Relaxed structures from a DFT study of atomic N adsorbed on GaN(10-10), with one F on each top Ga and one H on each top N

They can include metastable forms and reference structures, such as a clean host or a free molecule. Learned potentials proposed many of the starting structures, and made any amorphous part.

A slab (F12Ga48H12N49, net moment 1 μB), relaxed in r2SCAN+rVV10 with the first 60 atoms held:
121
Lattice="10.8451 0 0 -4.9375 9.0948 0 0 0 29" pbc="T T F"
F 1.775 0.061 5
F 4.566 1.577 5.001
F 7.358 3.093 5.001
F -0.695 4.609 5
F 2.098 6.124 5
F 4.889 7.641 5
H 8.356 1.256 5.646
H 0.303 2.772 5.646
H 3.095 4.287 5.646
H 5.887 5.803 5.646
H -2.166 7.319 5.646
H 0.626 8.835 5.646
Ga 1.409 0.735 6.594
N 8.537 0.923 6.599
Ga 4.201 2.25 6.594
N 0.484 2.439 6.599
Ga 6.993 3.766 6.594
N 3.276 3.954 6.599
Ga -1.06 5.282 6.594
N 6.068 5.47 6.599
Ga 1.732 6.798 6.594
N -1.985 6.986 6.599
Ga 4.524 8.314 6.594
N 0.807 8.502 6.599
Ga 6.811 0.772 7.478
N 3.098 0.953 7.52
Ga -1.242 2.288 7.478
N 5.89 2.469 7.52
Ga 1.55 3.803 7.478
N -2.163 3.984 7.52
Ga 4.343 5.319 7.478
N 0.629 5.5 7.52
Ga -3.711 6.835 7.478
N 3.421 7.016 7.52
Ga -0.918 8.351 7.478
N -4.632 8.532 7.52
Ga 0 0 9.345
N 7.122 0.199 9.311
Ga 2.792 1.516 9.345
N -0.931 1.714 9.311
Ga 5.585 3.031 9.345
N 1.862 3.23 9.311
Ga -2.469 4.547 9.345
N 4.654 4.746 9.312
Ga 0.324 6.063 9.345
N -3.399 6.262 9.311
Ga 3.116 7.579 9.345
N -0.607 7.777 9.311
Ga 5.423 0 10.237
Ga 8.214 1.516 10.238
Ga 0.162 3.032 10.237
Ga 2.954 4.548 10.237
Ga 5.746 6.063 10.238
Ga -2.307 7.579 10.237
N 1.7 0.198 10.264
N 4.492 1.714 10.264
N 7.284 3.23 10.265
N -0.769 4.745 10.264
N 2.023 6.261 10.264
N 4.816 7.777 10.264
Ga 1.397 0.762 12.096
N 8.521 0.957 12.072
Ga 4.187 2.275 12.099
N 0.467 2.473 12.07
Ga 6.978 3.787 12.095
N 3.258 3.987 12.069
Ga -1.071 5.304 12.096
N 6.048 5.499 12.067
Ga 1.721 6.823 12.095
N -2.002 7.019 12.068
Ga 4.506 8.336 12.093
N 0.791 8.537 12.067
Ga 6.82 0.759 12.991
N 3.091 0.959 13.033
Ga -1.229 2.271 12.995
N 5.886 2.471 13.024
Ga 1.56 3.79 12.99
N 8.68 3.981 13.013
Ga 4.348 5.306 12.991
N 0.631 5.505 13.015
Ga 7.138 6.82 12.978
N 3.419 7.02 13.027
Ga -0.911 8.344 12.981
N 6.211 8.533 13.007
N 7.129 0.197 14.813
N -0.909 1.704 14.829
N 1.862 3.23 14.818
Ga 8.358 4.559 14.838
N 4.652 4.743 14.814
Ga 0.32 6.088 14.843
N 7.433 6.251 14.799
N -0.599 7.787 14.8
Ga 5.894 9.087 14.837
Ga 2.794 1.544 14.871
Ga 5.579 3.051 14.857
Ga 3.109 7.594 14.865
Ga 8.234 1.492 15.745
N 4.519 1.686 15.743
Ga 0.163 3.043 15.733
N 7.308 3.194 15.726
Ga 2.964 4.527 15.748
N -0.767 4.738 15.687
Ga 5.755 6.041 15.746
N 2.039 6.229 15.738
Ga -2.282 7.516 15.711
N 4.836 7.742 15.733
Ga 0.502 9.077 15.739
N 1.721 0.16 15.751
H 4.351 2.029 16.695
H 7.132 3.534 16.678
H -0.933 5.047 16.651
H 1.848 6.564 16.689
H 4.702 8.091 16.689
N 1.291 0.19 17.103
F 8.581 0.829 17.341
F 3.35 3.813 17.321
F 6.132 5.33 17.319
F -1.871 6.853 17.293
F 0.865 8.396 17.328
F 0.462 2.737 17.442
H 1.706 1.004 17.569

A slab (F12Ga48H12N49, net moment 1 μB), relaxed in r2SCAN+rVV10 with the first 60 atoms held:
121
Lattice="10.8451 0 0 -4.9375 9.0948 0 0 0 29" pbc="T T F"
F 1.775 0.061 5
F 4.566 1.577 5.001
F 7.358 3.093 5.001
F -0.695 4.609 5
F 2.098 6.124 5
F 4.889 7.641 5
H 8.356 1.256 5.646
H 0.303 2.772 5.646
H 3.095 4.287 5.646
H 5.887 5.803 5.646
H -2.166 7.319 5.646
H 0.626 8.835 5.646
Ga 1.409 0.735 6.594
N 8.537 0.923 6.599
Ga 4.201 2.25 6.594
N 0.484 2.439 6.599
Ga 6.993 3.766 6.594
N 3.276 3.954 6.599
Ga -1.06 5.282 6.594
N 6.068 5.47 6.599
Ga 1.732 6.798 6.594
N -1.985 6.986 6.599
Ga 4.524 8.314 6.594
N 0.807 8.502 6.599
Ga 6.811 0.772 7.478
N 3.098 0.953 7.52
Ga -1.242 2.288 7.478
N 5.89 2.469 7.52
Ga 1.55 3.803 7.478
N -2.163 3.984 7.52
Ga 4.343 5.319 7.478
N 0.629 5.5 7.52
Ga -3.711 6.835 7.478
N 3.421 7.016 7.52
Ga -0.918 8.351 7.478
N -4.632 8.532 7.52
Ga 0 0 9.345
N 7.122 0.199 9.311
Ga 2.792 1.516 9.345
N -0.931 1.714 9.311
Ga 5.585 3.031 9.345
N 1.862 3.23 9.311
Ga -2.469 4.547 9.345
N 4.654 4.746 9.312
Ga 0.324 6.063 9.345
N -3.399 6.262 9.311
Ga 3.116 7.579 9.345
N -0.607 7.777 9.311
Ga 5.423 0 10.237
Ga 8.214 1.516 10.238
Ga 0.162 3.032 10.237
Ga 2.954 4.548 10.237
Ga 5.746 6.063 10.238
Ga -2.307 7.579 10.237
N 1.7 0.198 10.264
N 4.492 1.714 10.264
N 7.284 3.23 10.265
N -0.769 4.745 10.264
N 2.023 6.261 10.264
N 4.816 7.777 10.264
Ga 1.396 0.756 12.096
N 8.516 0.955 12.068
Ga 4.192 2.274 12.094
N 0.466 2.47 12.068
Ga 6.98 3.791 12.1
N 3.263 3.987 12.066
Ga -1.077 5.307 12.096
N 6.05 5.503 12.07
Ga 1.723 6.825 12.093
N -2.004 7.019 12.07
Ga 4.509 8.337 12.095
N 0.787 8.534 12.072
Ga 6.817 0.758 12.991
N 3.102 0.953 13.013
Ga 9.605 2.278 12.981
N 5.889 2.473 13.024
Ga 1.561 3.792 12.978
N -2.164 3.993 13.034
Ga 4.35 5.307 12.991
N 0.629 5.503 13.007
Ga 7.141 6.82 12.99
N 3.419 7.02 13.026
Ga -0.912 8.332 12.995
N 6.208 8.533 13.015
Ga 10.827 0.017 14.843
N 7.12 0.192 14.813
Ga 2.792 1.537 14.838
N 9.903 1.713 14.8
N 1.878 3.235 14.798
N 4.657 4.746 14.814
Ga 0.337 6.07 14.837
N -3.399 6.262 14.819
N -0.61 7.754 14.828
Ga 5.571 3.046 14.857
Ga 8.352 4.562 14.872
Ga 3.107 7.593 14.864
N 1.706 0.193 15.687
Ga 8.221 1.492 15.739
N 4.51 1.675 15.727
Ga 0.202 2.977 15.711
N 7.293 3.192 15.743
Ga 2.968 4.527 15.746
Ga 5.758 6.044 15.748
N 2.042 6.225 15.732
Ga -2.316 7.585 15.733
N 4.834 7.747 15.738
Ga 0.495 9.066 15.745
N -0.749 4.708 15.752
H 1.537 0.5 16.651
H 4.32 2.007 16.678
H 7.098 3.519 16.695
H 1.822 6.528 16.688
H 4.656 8.089 16.689
N -0.54 5.084 17.104
F 8.593 0.817 17.328
F 0.535 2.27 17.292
F 3.359 3.825 17.319
F 6.145 5.334 17.322
F 0.862 8.414 17.341
F -2.219 7.17 17.442
H -1.451 5.194 17.566

A slab (F12Ga48H12N49, net moment 1 μB), relaxed in r2SCAN+rVV10 with the first 60 atoms held:
121
Lattice="10.8451 0 0 -4.9375 9.0948 0 0 0 29" pbc="T T F"
F 1.775 0.061 5
F 4.566 1.577 5.001
F 7.358 3.093 5.001
F -0.695 4.609 5
F 2.098 6.124 5
F 4.889 7.641 5
H 8.356 1.256 5.646
H 0.303 2.772 5.646
H 3.095 4.287 5.646
H 5.887 5.803 5.646
H -2.166 7.319 5.646
H 0.626 8.835 5.646
Ga 1.409 0.735 6.594
N 8.537 0.923 6.599
Ga 4.201 2.25 6.594
N 0.484 2.439 6.599
Ga 6.993 3.766 6.594
N 3.276 3.954 6.599
Ga -1.06 5.282 6.594
N 6.068 5.47 6.599
Ga 1.732 6.798 6.594
N -1.985 6.986 6.599
Ga 4.524 8.314 6.594
N 0.807 8.502 6.599
Ga 6.811 0.772 7.478
N 3.098 0.953 7.52
Ga -1.242 2.288 7.478
N 5.89 2.469 7.52
Ga 1.55 3.803 7.478
N -2.163 3.984 7.52
Ga 4.343 5.319 7.478
N 0.629 5.5 7.52
Ga -3.711 6.835 7.478
N 3.421 7.016 7.52
Ga -0.918 8.351 7.478
N -4.632 8.532 7.52
Ga 0 0 9.345
N 7.122 0.199 9.311
Ga 2.792 1.516 9.345
N -0.931 1.714 9.311
Ga 5.585 3.031 9.345
N 1.862 3.23 9.311
Ga -2.469 4.547 9.345
N 4.654 4.746 9.312
Ga 0.324 6.063 9.345
N -3.399 6.262 9.311
Ga 3.116 7.579 9.345
N -0.607 7.777 9.311
Ga 5.423 0 10.237
Ga 8.214 1.516 10.238
Ga 0.162 3.032 10.237
Ga 2.954 4.548 10.237
Ga 5.746 6.063 10.238
Ga -2.307 7.579 10.237
N 1.7 0.198 10.264
N 4.492 1.714 10.264
N 7.284 3.23 10.265
N -0.769 4.745 10.264
N 2.023 6.261 10.264
N 4.816 7.777 10.264
Ga 1.393 0.753 12.091
N 8.507 0.953 12.08
Ga 4.187 2.27 12.097
N 0.458 2.464 12.063
Ga 6.988 3.79 12.091
N 3.256 3.984 12.068
Ga -1.084 5.315 12.091
N 6.059 5.503 12.067
Ga 1.716 6.826 12.091
N -1.995 7.037 12.084
Ga 4.512 8.344 12.09
N 0.787 8.537 12.076
Ga 6.808 0.743 13.019
N 3.089 0.956 13.026
Ga 9.605 2.272 12.99
N 5.9 2.466 12.999
Ga 1.539 3.801 12.963
N -2.163 3.991 13.027
Ga 4.354 5.305 12.976
N 0.615 5.509 12.996
Ga -3.699 6.825 12.991
N 3.427 7.018 12.995
Ga -0.891 8.347 13.035
N 6.209 8.535 13.023
Ga 2.677 1.564 14.823
N 9.904 1.706 14.816
Ga 5.611 3.058 14.814
N 1.798 3.253 14.782
N 4.676 4.743 14.794
Ga 0.328 6.041 14.836
N -3.385 6.266 14.818
Ga 3.14 7.556 14.828
Ga 10.827 0.01 14.855
N 7.127 0.162 14.854
Ga 8.364 4.562 14.861
N -0.56 7.77 14.866
N 2.073 6.177 15.645
N 1.711 0.164 15.73
N 4.341 1.928 15.683
Ga 0.146 3.017 15.748
N 7.304 3.184 15.731
Ga 2.986 4.475 15.715
Ga 5.767 6.034 15.741
Ga -2.279 7.564 15.738
N 4.842 7.734 15.736
Ga 8.225 1.482 15.752
N -0.765 4.72 15.75
Ga 0.692 8.791 15.977
H 1.909 6.474 16.617
H 1.511 0.494 16.68
N 4.743 1.206 16.744
H 7.096 3.509 16.682
H -0.933 5.068 16.7
H 4.639 8.063 16.686
F 8.567 0.804 17.348
F 0.538 2.292 17.313
F 6.164 5.352 17.322
H 3.966 0.981 17.372
F 3.185 4.021 17.399
F -1.924 6.995 17.374
F 1.119 7.858 17.431
